DFT results

## Σ11(113) Mo grain boundary with C segregated to interstitial site 2
r2SCAN (VASP, on a learned potential's structure, grain ang: 15, mesh ang: 32, relaxed ang: 10) results
segregation energy normalised per defect: -1.92 eV
grain boundary formation energy: 1.08 J m⁻²

## (101̄1) ruthenium grain boundary containing a substitutional oxygen impurity at its compact site
HSE06 (VASP, on a learned potential's structure, coarse mesh) results
segregation energy normalised per defect: -1.18 eV
grain boundary formation energy: -0.84 J m⁻²

## Σ11(113) grain boundary in Cu with C at interstitial site 1 (2-fold supercell)
r2SCAN (VASP, on a learned potential's structure, cutoff ev: 450, mesh ang: 32) results
segregation energy normalised per defect: -0.85 eV
grain boundary formation energy: -0.28 J m⁻²